Computed values

YBr3 in R-3, sheet, 4 layers by LDA -> E_vac − E_CBM 3.78 eV
GaIn3S2Se2 in Pm, nanosheet, 2 layers by LDA (remark: doubtful) -> E_vac − E_CBM 5.09 eV
Cd7Se3Te4 in R3m by r²SCAN -> lattice constant a 4.510 Å, c lattice constant 77.27 Å
Ag5AuTe8 in I-4, neutral Au_i defect, 28-atom cell, from the pure elements by r2SCAN+SOC (remark: doubtful: it includes the strain energy of another functional's geometry) -> E_form 0.71 eV